First-principles data

Formula; Symmetry; System; Functional; Remark; Result
CuSn₂(100) surface; No. 62; 8.0 Å film; r2SCAN; -; density of states within about 0.2 eV of the Fermi level 0.446 states/eV per atom
ordered Sn₀.₄₃₇₅Ge₀.₅₆₂₅; No. 1; -; r²SCAN0; -; calculated gap between filled and empty levels 0.000 eV
W₂RuNi₂Si₄(112̄0) surface; No. 156; 7.8 Å film; r²SCAN+rVV10; -; work function 4.72 eV
Zr₃ZnO; No. 63; -; BEEF-vdW; -; density of states within about 0.2 eV of the Fermi level 0.720 states/eV per atom
CuFeCl₃Br; No. 1; neutral Br vacancy, 24-atom cell; HSE06; doubtful; calculated widest gap near the Fermi level 1.138 eV
1T-titanium(IV) selenide; No. 164; -; PBEsol; -; density of states within about 0.4 eV of the Fermi level 0.399 states/eV per atom
Sr₂RuH₆(110) surface; No. 225; 8.0 Å film; LDA; -; surface energy 0.93 J/m²
Ca2Ni3AgSb4; P-4m2; Pt substituting for Ag, 1 in 4; r²SCAN+SOC; -; density of states within about 0.4 eV of the Fermi level 0.467 states/eV per atom
LiAg₃Cl₄(100) surface; No. 121; 5.8 Å film; WC; -; ionization potential 7.19 eV
Zr2TaSe6; C2/m; sheet, 1 layer; r²SCAN+D3(BJ); -; energy of formation -1.23 eV per atom
NiAu₂Zn; -; thin (110)-oriented layer, about 8 Å thick, with Pd for the outermost Au; PBEsol; -; "mean distance to the nearest neighbour 2.462 Å; height between the outermost atoms 6.162 Å; distance from a replaced site to the nearest atom of the rest of the film 2.503 Å"
RhAuCu₁₄; No. 38; -; PBEsol; -; density of states within about 0.4 eV of the Fermi level 0.393 states/eV per atom
Y₃InN₂; No. 194; Lu on the Y site (3-fold site), 1 in 18; PET-MAD-S 1.6 (machine-learned potential); -; substitution energy -0.02 eV
ζ-Cu₁₀Sn₃; No. 176; In on the Sn site, 1 in 6; PET-MAD-S 1.6 (machine-learned potential); -; substitution energy -0.20 eV
Fe₆Co₅Pt; No. 164; Ni on the Fe site (next to 8 Co and 6 Fe), 1 in 18; HISS; -; "density of states within about 0.4 eV of the Fermi level 0.153 states/eV per atom; spin polarisation near the Fermi level 34.43 %; net spin moment of the cell 87.01 μB; largest spin moment on one atom 3.592 μB"
ordered Sr₀.₅Ca₀.₅Ga₂; No. 216; neutral Sr-on-Ca antisite defect, 48-atom cell, from the pure elements; SevenNet-0 (machine-learned potential); -; defect formation energy 0.08 eV
Mg₂Cu₃P; No. 194; -; HSE06; -; calculated band gap 0.00 eV
Al₃B₃As₄Sb₂; No. 156; Te on the As site (site 2 of 4), 1 in 12; PET-OMat-S (machine-learned potential); -; substitution energy 0.64 eV
Ni₇Zn₃; No. 12; -; optB88-vdW; -; "density of states within about 0.4 eV of the Fermi level 1.113 states/eV per atom; spin polarisation near the Fermi level -17.05 %; largest spin moment on one atom 0.221 μB"
Y3IrPd2Al3; P-62m; (10-10) surface, 6.0 Å film; PET-OMAD-S (machine-learned potential); -; surface energy 1.33 J/m²
Nb₅Cr(010) surface; No. 65; 20.0 Å film; HSE06; -; calculated band gap 0.00 eV
GaAlTe₃(010) surface; No. 9; 18.9 Å film; r2SCAN; -; electron affinity 4.25 eV
SrIr₂GaSn; No. 67; Bi on the Sn site, 1 in 6; N12; -; density of states within about 0.4 eV of the Fermi level 0.460 states/eV per atom
TaV2Ge2; P4/mbm; -; MS0; -; density of states within about 0.4 eV of the Fermi level 0.665 states/eV per atom
Fe₃CoNi; -; thin (112̄0)-oriented layer, about 7 Å thick, with Ru for the outermost Fe; r2SCAN; doubtful; work function 4.30 eV
SrCoSi; No. 129; neutral Co vacancy, 24-atom cell; PBEsol; -; density of states within about 0.4 eV of the Fermi level 0.690 states/eV per atom
ordered Sn₀.₅Ge₀.₂₅Si₀.₂₅O₂(010) surface; No. 44; 9.7 Å film; HSEsol; -; ionization potential 8.36 eV
AuCuIn; I4/mmm; (001) surface, 20.4 Å film; vdW-DF-cx; doubtful; density of states within about 0.2 eV of the Fermi level 0.331 states/eV per atom
In4P2AsSb; P3m1; (11-20) surface, 6.4 Å film; HISS; doubtful: it includes the strain energy of another functional's geometry; surface energy 0.56 J/m²
Ru₅Pt₂(010) surface; No. 71; 5.7 Å film; vdW-DF; -; density of states within about 0.2 eV of the Fermi level 1.298 states/eV per atom
Nb₂WSi₃C₆; No. 156; Ge on the C site (site 1 of 6), 1 in 24; r2SCAN; -; "lattice constant a 3.230 Å; lattice constant c 16.44 Å; mean distance from the doped site to its 4 nearest neighbours 2.197 Å; change in volume per atom 3.187 %"
La2AgSi; P21/m; (010) surface, 8.8 Å film; HSE06; -; work function 2.79 eV